With r²SCAN on r²SCAN+rVV10 geometries, we obtain for a W atom (in F3W; bonded to 3 F, and to 3 N of the surface) of the adsorbed product of the step WF5* → WF4* + F* (earlier: WF6 dissociates at its bond to F) on pristine β-Si3N4(0001) (coverage 0.67 per nm²) (remark: the surface is metastable, as it has a lower form; the product may have lower forms; less sure, as electrons probably drifted into a level that the hole pulls down) a Bader charge of W (with the core hole, counting its charge) of 2.50 e and an adsorbate's gain of Bader electrons with the core hole (which overstates the charge transfer) of 1.08.

With r²SCAN on r²SCAN+rVV10 geometries, we obtain for a W atom (in Cl5W; bonded to 5 Cl, and to O of the surface) of reacted WCl6 (split into Cl5W (on Hf and O) and Cl (on Hf)) on amorphous HfO2 with 6.7 OH per nm² (coverage 0.84 per nm²) (remark: one small patch, and a learned potential made the glass; other products may be lower; less sure, as electrons probably drifted into a level that the hole pulls down) a Bader charge of W (with the core hole, counting its charge) of 2.26 e and an adsorbate's gain of Bader electrons with the core hole (which overstates the charge transfer) of 0.38.